Formula; Symmetry; System; Method; Result
trigonal SnVSe4; P-3m1; (0001) in-plane biaxial strain of -2.4%; PBE+D3(BJ); "a-axis length 3.561 Å; unit cell dimension c 11.95 Å; crystallographic density Dx 6.146 g/cm³; mean distance to the closest neighbouring atom 2.594 Å; minimum first-shell coordination distance d_min of Se 2.529 Å; largest Se–ligand distance in the first coordination shell 2.658 Å"
NbTe4; P4/mcc; -; PBEsol; elastic tensor component C44 11.64 GPa